First-principles data

At the r2SCAN level, the (100) surface of Cs2HgClBr3 in Immm (10.9 Å film) shows a surface energy of 0.1 J/m2.